DFT results

| compound | space group | system | method | result |
|---|---|---|---|---|
| Ga4InCuSe8 | #111 | - | HSE06 hybrid DFT | calculated VBM–CBM gap 1.36 eV |
| NbMo2TiC4 | #25 | - | optPBE-vdW | density of states N(E) averaged over approximately E_F ± 0.2 eV 0.449 states/eV per atom |
| GaSc2YN4 | #65 | biaxially strained by -0.8% in the (001) plane | r2SCAN meta-GGA | energy difference ΔE with respect to the unstrained lattice 2.069 meV atom⁻¹; ⟨σ_∥⟩ (tension positive) -3.308 GPa |
| RhRu7 | #187 | - | GGA-PBEsol | basal-plane resistivity due to electron-phonon scattering at 300 K 7.346 μΩ-cm; ρ_c (phonon-limited, 300 K) 9.028 μΩ-cm; electron-phonon coupling strength λ 0.418; electron mean free path at 300 K 7.670 nm |